Compound, Symmetry, Case, Method, Remark, Ionization potential [eV]
rhombohedral ordered Cd₀.₂Zn₀.₈Se₀.₂Te₀.₈, No. 160, "(112̄0)-oriented surface, 4.3 Å film", r²SCAN, -, 5.7
monoclinic Sc₂Ga₃AlN₆, No. 12, "(100)-oriented surface, 9.1 Å film", mBEEF, -, 4.5
trigonal MnPbTeO₆, No. 149, "(112̄0)-oriented surface, 7.7 Å film", r2SCAN+rVV10, not the ground state, 6.6
protactinium(IV) chloride, -, "thin film exposing the (001) face, about 8 Å thick, with I for the outermost Cl", r²SCAN, "doubtful: the cells may be in different spin or electronic states, so their differences needn't come from the stated change", 4.8
Sr2GeN2, Cmce, "(110) surface, 9.7 Å film", rev-vdW-DF2, -, 2.8
ZrTi2SiO8, Cmmm, "(010) surface, 9.7 Å film", GGA-PBEsol, -, 6.8
tetragonal Cd₄SnSe₅, No. 139, "(100)-oriented surface, 4.0 Å film", HSE, -, 5.7
trigonal MgInVCl₆, No. 149, "(112̄0)-oriented surface, 6.3 Å film", GGA-PBEsol, -, 5.5
tetragonal ordered Ga₀.₂Al₀.₈As, No. 119, "(100)-oriented surface, 4.0 Å film", DFT-LDA, -, 5.7
rhombohedral Y₂GeCl₂, No. 166, "atomically thin sheet, 1 layer", DFT-LDA, -, 4.6
orthorhombic Cu₂HgGeSe₂Te₂, No. 42, "(110)-oriented surface, 6.0 Å film", r2SCAN+SOC, -, 5.3
orthorhombic ordered Cd₀.₇₅Hg₀.₂₅O, No. 31, "(010)-oriented surface, 12.7 Å film", r2SCAN+D3(BJ)-ATM, -, 5.9
Al₂BP₃, -, "thin film exposing the (100) face, about 7 Å thick (on the ordered crystal's own axes), with Sb for the outermost P", HISS, -, 5.7
monoclinic ordered MoS₁.₄Se₀.₂Te₀.₄, No. 8, "atomically thin sheet, 2 layers", rev-vdW-DF2, doubtful, 5.3
AgBi2S3Cl, P21/m, "(010) surface, 7.9 Å film", DFT-LDA, -, 5.3
monoclinic In₅GaSb₆, No. 5, "(100)-oriented surface, 6.8 Å film", r²SCAN, -, 4.8
rhombohedral RuTlF₆, No. 166, "(112̄0)-oriented surface, 15.5 Å film", HSE, -, 9.5
monoclinic HgGa₂Se₂, No. 12, "(010)-oriented surface, 9.3 Å film", HSE, -, 5.2
tetragonal K₂HgGeSe₄, No. 121, "(100)-oriented surface, 7.9 Å film", vdW-DF3-opt1, -, 5.7
orthorhombic yttrium orthotantalate, No. 31, "(100)-oriented surface, 8.9 Å film", vdW-DF3-opt2, -, 5.4
tetragonal Al₂BAs₃, No. 119, "(100)-oriented surface, 3.8 Å film", DFT-LDA, -, 5.2
rhombohedral ordered AlP₀.₂As₀.₂Sb₀.₆, No. 160, "(112̄0)-oriented surface, 8.4 Å film", rVV10, -, 5.2
ZnIn2S4, R3m, "sheet, 2 layers", HSE06+D3(BJ), "doubtful: the k-points may have missed a band edge, or a crossing of bands", 3.6
orthorhombic Sc₂InN₃, No. 59, "(010)-oriented surface, 9.1 Å film", HSEsol, -, 4.4